Q: What does r2SCAN+rVV10 give for the Ag2S3(1 2 0) surface in Fdd2, No. 43 (remark: may be polar)?
A: The γ_surf is 0.43 J m⁻².

Q: What does r2SCAN give for Cd2Zn2Ti9N8 in P-3m1, No. 164 (face: (0 1 6))?
A: The area-weighted mean surface energy from the Wulff construction is 0.86 J m⁻², the relative area of the most exposed facet family in the Wulff construction is 57 %, the particle flatness (Wulff model) is 3, the elongation of the Wulff shape is 1, the sphericity of the Wulff shape is 0.70 and the formation energy at a particle size of 5 nm is -1.411 eV atom⁻¹.

Q: What does r2SCAN give for Hf8B4O3 in R-3m, No. 166?
A: The magnetic moment is 0.00 μB/atom.

Q: What does r2SCAN+rVV10 give for CaAu2Te2 in P-3m1?
A: The magnetic moment is 0.00 μB/atom.

Q: What does r2SCAN+rVV10 give for Hg8GaGe2AsTe16 in P-4, No. 81?
A: The G is 15 GPa and the modulus of elasticity in tension is 39 GPa.

Task: estimate the r2SCAN+rVV10 result for Sc4BiAs3 in Pm-3m, No. 221.
Answer: ΔH_f -1.34 eV atom⁻¹

Task: estimate the r2SCAN+rVV10 result for MgZnO2 in Pmc21.
Answer: electron effective mass m* 0.31 m0

Task: estimate the r2SCAN result for K2Zn2HfSeS4 in C2/c, No. 15 (elements: metals).
Answer: ΔE for the lowest-energy site swap of two unlike atoms 1.28 eV

Task: estimate the RPBE against the same mixture relaxed again result for Mn2WSi in Fm-3m, No. 225 (compare: mixture).
Answer: RPBE energy relative to the mixture of competing phases 5 meV per atom

Task: estimate the HSE06 result for Ge3Sb4O12 in I-43d.
Answer: theoretical band-gap energy 4.80 eV

Task: estimate the r2SCAN result for Mg3Zn15Ge2F40 in P1, No. 1.
Answer: average volume per atom 11.7 Å3/atom

Q: What does HSE06 give for AuInS2 in R-3m?
A: The theoretical band-gap energy is 1.82 eV.